Crystal & Space group & Method & Result \\
\hline
PdS2Se4Ta2 & C2/m & r²SCAN+rVV10 & area-normalized exfoliation energy 21.5 meV Å⁻²; energy of exfoliation 75 meV/atom; monolayer density of states at the Fermi level 0.13 per eV per atom; monolayer band overlap 0.26 eV; single-layer work function Φ 5.40 eV \\
S4TaTi & C2/m & r²SCAN+rVV10 & area-normalized exfoliation energy 22.3 meV Å⁻²; energy of exfoliation 74 meV/atom; monolayer density of states at the Fermi level 0.36 per eV per atom; single-layer work function Φ 5.44 eV; out-of-plane distance between a layer's outermost nuclei 2.97 angstrom \\
lutetium oxyiodide & P4/nmm & r²SCAN+rVV10 & area-normalized exfoliation energy 16.9 meV Å⁻²; energy of exfoliation 42 meV/atom; ionisation energy I of the free-standing layer 6.41 eV \\
CoRhTe4 & P2/m & r²SCAN+rVV10 & area-normalized exfoliation energy 41.1 meV Å⁻²; energy of exfoliation 174 meV/atom; monolayer density of states at the Fermi level 0.50 per eV per atom; single-layer work function Φ 5.19 eV; out-of-plane distance between a layer's outermost nuclei 3.05 angstrom \\
GaSe2 & P-1 & r²SCAN+rVV10 & area-normalized exfoliation energy 19.3 meV Å⁻²; energy of exfoliation 86 meV/atom; ionisation energy I of the free-standing layer 4.88 eV; depth of the monolayer conduction band minimum below the vacuum level 3.80 eV \\
NiPtS4 & C2/m & r²SCAN+rVV10 & area-normalized exfoliation energy 21.6 meV Å⁻²; energy of exfoliation 74 meV/atom; ionisation energy I of the free-standing layer 6.42 eV \\
Np2O2IBr & P4mm & r²SCAN+rVV10 & area-normalized exfoliation energy 19.7 meV Å⁻²; energy of exfoliation 53 meV/atom; electrostatic potential step across the monolayer 0.09 eV \\
NaBr·2H2O & P21/c & r²SCAN+rVV10 & area-normalized exfoliation energy 28.5 meV Å⁻²; energy of exfoliation 61 meV/atom; exfoliation energy of the unrelaxed monolayer 37.8 meV Å⁻²; ionisation energy I of the free-standing layer 6.16 eV \\
Cl7TeV3 & P3m1 & r²SCAN+U+rVV10 & area-normalized exfoliation energy 11.4 meV Å⁻²; energy of exfoliation 45 meV/atom; E_exf (lower-energy stacking) 11.9 meV Å⁻² \\
FePdSe4 & C2/m & r²SCAN+rVV10 & area-normalized exfoliation energy 28.2 meV Å⁻²; energy of exfoliation 109 meV/atom; single-layer work function Φ 5.31 eV; monolayer total magnetic moment 1.99 μB per formula unit; out-of-plane distance between a layer's outermost nuclei 2.72 angstrom \\
C14H16FeN2O6 & P21/c & r²SCAN+rVV10 & area-normalized exfoliation energy 21.5 meV Å⁻²; energy of exfoliation 35 meV/atom; exfoliation energy of the unrelaxed monolayer 31.0 meV Å⁻²; ionisation energy I of the free-standing layer 3.18 eV; depth of the monolayer conduction band minimum below the vacuum level 1.95 eV \\
Cs2ORb & C2/m & r²SCAN+rVV10 & area-normalized exfoliation energy 14.1 meV Å⁻²; energy of exfoliation 86 meV/atom; monolayer density of states at the Fermi level 0.68 per eV per atom; single-layer work function Φ 2.14 eV; out-of-plane distance between a layer's outermost nuclei 3.32 angstrom \\